## BiHgKSr (F-43m, no. 216)
WC results
electron effective mass: 0.20 m_e

## As2CaLuNi2 (P-3m1, no. 164)
PBEsol results
bulk modulus: 98 GPa

## Al2As2InN (P3m1, no. 156), ε_biax = +3% in the (0001) plane
PET-OMAD-S (machine-learned potential) results
volume: 21.0 Å³/atom

## Fe3Si4 (I4/mmm, no. 139)
r2SCAN results
lowest optical phonon at the zone centre (negative if imaginary): 74.22 cm⁻¹

## Zn2SiO4 (I-42d), at 3 GPa
DD-r²SCANH results
calculated band gap: 6.55 eV
expt.: Zn2SiO4 (willemite, R-3) at ambient pressure: band gap = 5.4 eV

## BeCd4Te5 (I-4, no. 82), at p = 2 GPa
PBEsol results
remark: doubtful
mean electronic relative permittivity: 8.616
long-wavelength refractive index (mean over directions): 2.935

## Al2BIn2Sb5 (Imm2, no. 44)
PBEsol results
remark: without LO-TO splitting
highest zone-center phonon: 539 cm-1

## LuO8V2Y (I-4, no. 82)
r2SCAN results
lowest optical phonon at the zone centre (negative if imaginary): 128.5 cm⁻¹

## ordered Hf1.5Zr0.5Pd (P4mm, no. 99)
PET-MAD-S 1.6 (machine-learned potential) results
highest zone-centre vibration of the computed cell: 186.5 cm⁻¹

## N3Ta2W (P-62c, no. 190), fixed Ta2NbN3 cell
PBEsol results
remark: without LO-TO splitting
highest zone-center phonon: 662 cm-1

## RbTaF6 (rubidium hexafluorotantalate) (Fm-3m, no. 225), [001] axis strained uniaxially by +2%
r²SCAN+D3(BJ)-ATM results
energy relative to the unstrained cell: 1.104 meV/atom
uniaxial stress, positive in tension: 0.632 GPa

## As2BaCoRh (F222, no. 22)
LDA results
density of states within about 0.4 eV of the Fermi level: 0.768 states/eV per atom

## Cd2O8Sn3 (C2/m, no. 12), at p = 3 GPa
HSE06 results
volume: 13.3 Å³/atom

## NbVFe (Imma), +2.4% biaxial strain in the (010) plane
MS0 results
density of states within about 0.2 eV of the Fermi level: 0.883 states/eV per atom
spin polarisation near the Fermi level: 5.62 %
largest spin moment on one atom: 1.097 μB

## Ga2GeTe (I-42d, no. 122)
r2SCAN results
density: 5.317 g/cm³
mean distance to the nearest neighbour: 2.515 Å
lattice constant a: 5.962 Å
lattice constant c: 11.94 Å
mean distance from Ge to its 4 nearest neighbours: 2.439 Å

## YNi2 (Fd-3m), on the lattice of CmNi2
PBEsol results
magnetic moment: 0.00 μB/atom